PBEsol predicts that CuGaSSe (P3m1) (+1.5% uniaxial strain along [0001]) has a lattice constant a of 3.834 Å, a lattice constant c of 6.397 Å, a density of 4.981 g/cm³, a mean distance to the nearest neighbour of 2.306 Å, a shortest distance from Se to its first shell of neighbours of 2.350 Å and a longest distance from Se to its first shell of neighbours of 2.351 Å.